According to ωB97M-V//ωB97X-D3(BJ), the gas-phase dissociation MnCp(CO)2(OH2)⁻ (in loosely held pieces) → MnCp(CO)2⁻ + H2O (remark: not checked against measurements; the double hybrid and the other functionals disagree) has a dissociation energy at 0 K of 0.41 eV.

At the ωB97M-V//ωB97X-D3(BJ) level, the gas-phase dissociation Sn(hmds)(OH)⁺ → Sn(hmds) + OH⁺ (hmds: bis(trimethylsilyl)amido) (remark: not checked against measurements) shows a dissociation energy at 0 K of 9.18 eV.

At the ωB97M-V//ωB97X-D3(BJ) level, the gas-phase dissociation MgCp(iPr)⁺ → Mg(iPr)⁺ + Cp (remark: not checked against measurements) shows a dissociation energy at 0 K of 2.58 eV.